Simulation summary

## the aqueous cleavage of the Si-O bond of Si(OSiH3)2(OH)-OH (a cluster model of SiO2) by HF with H3PO4, 3 further explicit waters, etchant at 1 mol/L, its parts already together, associative path
PBE0-D3(BJ)/SMD//B3LYP-D4 results
remark: this method missed its lab check; the change with temperature is unreliable
log10 of the Eyring rate per bond in s⁻¹ (80 °C, 1 mol/L of preassociated etchant): 2.1
log10 of the Eyring rate per bond in s⁻¹ (160 °C, 1 mol/L of preassociated etchant): 1.9

## Si–Si bond-breaking reaction of F⁻ with Si(OH)3-Si(GeH3)3, a cluster model for SiGe, in water, associative pathway, 3 additional explicit waters, etchant concentration 1 mol/L
LC-ωPBE-D3(BJ)/SMD//B3LYP-D4 results
remark: this method missed its lab check; the change with temperature is unreliable
log10 of the Eyring rate per bond in s⁻¹ (80 °C, 1 mol/L of etchant): 2.8

## aqueous silicon–hydrogen bond oxidation in the Si(GeH3)F2–H cluster model of SiGe with HO2⁻ as the oxidizing agent, 3 additional explicit water molecules, 1 M etchant, stepwise oxidation
LC-ωPBE-D3(BJ)/SMD//B3LYP-D4 results
remark: this method missed its lab check; the change with temperature is unreliable
log10 of the Eyring rate per bond in s⁻¹ (80 °C, 1 mol/L of etchant): -1.8

## the aqueous cleavage of the Si-N bond of SiH(OH)2-NHSiH3 (a cluster model of silicon nitride) by OH⁻ with N(CH3)4⁺, 3 further explicit waters, etchant at 1 mol/L, its parts already together, associative path
ωB97M-V/C-PCM//B3LYP-D4 results
remark: this method missed its lab check; the change with temperature is unreliable; ωB97M-V's Si-N barriers are far below those from measured etch rates
log10 of the Eyring rate per bond in s⁻¹ (80 °C, 1 mol/L of preassociated etchant): 3.0

## H3O⁺-mediated In–P bond hydrolysis in In(OH)2(H2O)–PH2 (InP cluster model) in aqueous solution, 6 extra explicit H2O, [etchant] = 1 M, hydrolysis pathway
r2SCAN-D4/SMD//B3LYP-D4 results
remark: this method missed its lab check; the change with temperature is unreliable; the metal has fewer neighbors than in many solids, so may react far more easily than its film; the metal may hold too few waters; ωB97M-V's barriers on metals are below measured ones
log10 of the Eyring rate per bond in s⁻¹ (80 °C, 1 mol/L of etchant): 2.1
log10 of the Eyring rate per bond in s⁻¹ (160 °C, 1 mol/L of etchant): 4.0

## breaking of the Ge-O bond in a cluster model of GeO2, Ge(OH)3-OGe(OH)3, on reaction with HF in the aqueous phase, microsolvated with 1 extra H2O, 1 mol·L⁻¹ etchant, associative (via adduct)
r2SCAN-D4/SMD//B3LYP-D4 results
remark: this method missed its lab check; the change with temperature is unreliable
log10 of the Eyring rate per bond in s⁻¹ (80 °C, 1 mol/L of etchant): 7.7

## Si–N bond cleavage by aqueous HF2⁻ in the silicon nitride cluster model Si(NHSiH3)(OH)2-NHSiH3, associative pathway, 3 additional explicit waters, etchant concentration 1 mol/L
r2SCAN-D4/SMD//B3LYP-D4 results
remark: this method missed its lab check; the change with temperature is unreliable; ωB97M-V's Si-N barriers are far below those from measured etch rates
log10 of the Eyring rate per bond in s⁻¹ (80 °C, 1 mol/L of etchant): 4.5

## neutral hydrolysis of the B–O bond of the borosilicate glass model cluster B(OH)2–OSi(OH)3 in water, no additional explicit H2O molecules, 1 mol/L etchant, direct route without an adduct
LC-ωPBE-D3(BJ)/SMD//B3LYP-D4 results
remark: this method missed its lab check; the change with temperature is unreliable
log10 of the Eyring rate per bond in s⁻¹ (80 °C, in pure water): -9.3
log10 of the Eyring rate per bond in s⁻¹ (160 °C, in pure water): -6.2

## aqueous-phase reaction In(OH)2(H2O)-NHIn(OH)2(H2O) + H2O2 breaking the In-N bond but not the O-O bond of H2O2 (cluster model of InN), explicit solvation by 3 further H2O, 1 mol dm⁻³ etchant, mechanism in which the metal first coordinates the new ligand
LC-ωPBE-D3(BJ)/SMD//B3LYP-D4 results
remark: this method missed its lab check; the change with temperature is unreliable; the metal has fewer neighbors than in many solids, so may react far more easily than its film; the metal may hold too few waters; ωB97M-V's barriers on metals are below measured ones; forms with a further bridge, which can be much lower, were left out
log10 of the Eyring rate per bond in s⁻¹ (80 °C, 1 mol/L of etchant): 3.4

## Si–C bond cleavage by aqueous OH⁻ in the low-k organosilicate cluster model Si(OH)3-CH3, associative pathway, 4 additional explicit waters, etchant concentration 1 mol/L
LC-ωPBE-D3(BJ)/SMD//B3LYP-D4 results
remark: this method missed its lab check; the change with temperature is unreliable; B3LYP-D4 and ωB97M-V disagree, so the saddle may be misplaced
log10 of the Eyring rate per bond in s⁻¹ (80 °C, 1 mol/L of etchant): -9.7

## aqueous silicon–silicon bond oxidation in the Si(OH)3–Si(SiH3)3 cluster model of Si with peracetic acid as the oxidizer, 3 additional explicit water molecules, 1 M etchant, stepwise oxidation
PBE0-D3(BJ)/SMD//B3LYP-D4 results
remark: this method missed its lab check; the change with temperature is unreliable
log10 of the Eyring rate per bond in s⁻¹ (80 °C, 1 mol/L of etchant): 0.9

## the aqueous cleavage of the Si-O bond of SiF3-OSi(OH)3 (a cluster model of SiO2) by HF, 4 further explicit waters, etchant at 1 mol/L, associative path
r2SCAN-D4/SMD//B3LYP-D4 results
remark: this method missed its lab check; the change with temperature is unreliable
log10 of the Eyring rate per bond in s⁻¹ (80 °C, 1 mol/L of etchant): 8.9